Computed values

beta-silicon nitride (space group P6_3/m), hydrogen at an interstitial site adjacent to germanium replacing silicon (H_i–Ge_Si), charge 0, spin 1/2, about Cs symmetry, nucleus: N with 3 Si at 1.75 to 1.77 Å, 2.47 Å from the atom with the most spin / PBEsol on HSE06 geometries (remark: this charge is never the stable one) / isotropic ¹⁴N hfcc 5.92 MHz / ¹⁴N anisotropic hyperfine constant b (A∥ = a + 2b) 4.32 MHz / C_Q(¹⁴N) -1.51 MHz / Voronoi spin population of the atom 0.084 electrons